Simulation summary

[DFT-r2SCAN] La3Ga5SnO14 in P321: shear modulus = 47 GPa, Young's modulus = 127 GPa
[DFT-r2SCAN] Mn2As in P4/nmm: shear modulus = 32 GPa, Young's modulus = 84 GPa
[DFT-r2SCAN] orthorhombic B3 Fe1 Ta1 in Cmcm, #63: shear modulus = 213 GPa, Young's modulus = 505 GPa
[DFT-r2SCAN] orthorhombic Au3 Ba2 in Cmcm, #63: shear modulus = 16 GPa, Young's modulus = 43 GPa
[DFT-r2SCAN] monoclinic Ge1 Sc4 Te4 in C2/m, #12: shear modulus = 34 GPa, Young's modulus = 83 GPa
[DFT-r2SCAN] tetragonal Co5 Nb1 Ti4 in P4/mmm, #123: shear modulus = 85 GPa, Young's modulus = 218 GPa
[r²SCAN+rVV10] rhombohedral Bi1 In1 Te2 in R-3m, #166: shear modulus = 24 GPa, Young's modulus = 60 GPa
[DFT-r2SCAN] orthorhombic Pb1 Tm1 Zr2 in Cmcm, #63: shear modulus = 46 GPa, Young's modulus = 116 GPa
[DFT-r2SCAN] Ta3Zn3N in Fd-3m: shear modulus = 120 GPa, Young's modulus = 301 GPa
[r²SCAN+rVV10] Ti3Mo13 in Amm2: shear modulus = 107 GPa, Young's modulus = 280 GPa
[DFT-r2SCAN] trigonal O24 P6 S1 Sr10 in P-3, #147: shear modulus = 41 GPa, Young's modulus = 105 GPa
[DFT-PBEsol] ZrNbN in P4/nmm: shear modulus = 103 GPa, Young's modulus = 266 GPa
[DFT-r2SCAN] rhombohedral ordered Ba0.2Sr0.8O in R-3m, #166: shear modulus = 54 GPa, Young's modulus = 134 GPa
[DFT-r2SCAN] TiAuAl in P63/mmc: shear modulus = 63 GPa, Young's modulus = 164 GPa
[DFT-r2SCAN] trigonal Co1 Cu1 Ge2 Mn1 in P3m1, #156: shear modulus = 64 GPa, Young's modulus = 164 GPa
[DFT-r2SCAN] orthorhombic K1 Ni4 P2 in Cmmm, #65: shear modulus = 29 GPa, Young's modulus = 76 GPa
[DFT-r2SCAN] BaSrLuBiO6 in Pc: shear modulus = 71 GPa, Young's modulus = 180 GPa
[DFT-r2SCAN] rhombohedral Al5 O12 Sc3 in R-3, #148: shear modulus = 113 GPa, Young's modulus = 289 GPa
[DFT-r2SCAN] monoclinic ordered Sc2Se0.5S2.5 in C2/m, #12: shear modulus = 35 GPa, Young's modulus = 86 GPa
[DFT-r2SCAN] tetragonal Ca1 Ga1 Ir2 Si1 in I4mm, #107: shear modulus = 73 GPa, Young's modulus = 186 GPa
[DFT-r2SCAN] orthorhombic Ga1 Si3 Ti2 in Amm2, #38: shear modulus = 108 GPa, Young's modulus = 256 GPa
[DFT-r2SCAN] tetragonal N3 Sc2 Ti1 in I4/mmm, #139: shear modulus = 184 GPa, Young's modulus = 437 GPa
[DFT-r2SCAN] monoclinic Hf1 O12 Si4 Sn1 in C2/c, #15: shear modulus = 54 GPa, Young's modulus = 135 GPa
[DFT-PBEsol] BiNiTe in Pmn21: shear modulus = 36 GPa, Young's modulus = 95 GPa